Computed values

r²SCAN gives Bi2Pb4O (I4/mmm, #139) (on the lattice of Ca4Bi2O) (remark: without LO-TO splitting) an ω_max(Γ) of 196 cm^-1.

HSE06+D3(BJ) gives AuAgS2 (C2/m, #12) a mean atomic volume of 19.7 Å³ per atom.

PBEsol predicts that InAg2SrGe (Imm2, #44) has an incompressibility of 64 GPa.

HSE06 predicts that Ga2InAs3 (C2/m, #12) (on the lattice of InGa2P3) has a computed minimum direct band gap of 0.927 eV.

LDA gives Na2K2SiCN4 (Cm, #8) (remark: doubtful: it includes the strain energy of another functional's geometry) a formation enthalpy of -0.42 eV atom⁻¹.

r2SCAN+D3(BJ) predicts that Bi2SbAsSe2Te4 (Pm) has a formation enthalpy of -0.22 eV atom⁻¹.

PBEsol predicts that ordered MgSe0.2Te0.8 (I-4m2, #119) (-3% biaxial strain in the (001) plane) has a minimum optical phonon frequency ω_min at the Γ point (imaginary modes negative) of 34.21 cm^-1, an average ε_∞ of 5.520, a long-wavelength index of refraction (isotropic average) of 2.350 and a birefringence (n_e − n_o) of 0.015.

SOGGA gives Zn2ZrAl (P4/mmm, #123) a mean atomic volume of 16.2 Å³ per atom.

CHGNet 0.3.0+D3(BJ) (machine-learned potential) gives Be2MgSeS2 (Cc, #9) (+1.2% uniaxial strain along [001]) a ΔE vs. the undeformed cell of 0.452 meV/atom and a uniaxial tensile stress (negative in compression) of 0.759 GPa.

HISS gives Sb2CrO2Te3 (I4/mmm, #139) (on the lattice of Sb2CrO2Se3) a DOS near E_F (about ±0.2 eV) of 0.324 states/eV per atom, a spin polarization ratio near the Fermi energy of 14.30 % and a maximum local spin moment of 3.255 Bohr magnetons.

SevenNet-l3i5 (machine-learned potential) predicts that CsNbO3 (R3m) (remark: doubtful: the cell is unstable against strain in DFT) has an elastic stiffness constant C11 of 120.9 GPa, an elastic stiffness constant C12 of 33.76 GPa, an elastic stiffness constant C13 of 9.80 GPa, an elastic stiffness constant C33 of 145.6 GPa and an elastic stiffness constant C44 of 8.84 GPa.

r²SCAN predicts that Zr3Zn (Pmmn, #59) has a DOS near E_F (about ±0.2 eV) of 0.913 states/eV per atom.